TiRuIr2Si8 (P2/m, #10), at 4 GPa / PBEsol / atomic volume 14.9 Å³ per atom
Pb5S3Se2 (R-3m), +3% biaxial strain in the (0001) plane / PBEsol / atomic volume 27.3 Å³ per atom
Sn2GeSi (Pm) / MACE-MPA-0 (machine-learned potential) / atomic volume 28.2 Å³ per atom
Fe3CoNi8 (Pmmm, #47) / PBEsol / atomic volume 10.6 Å³ per atom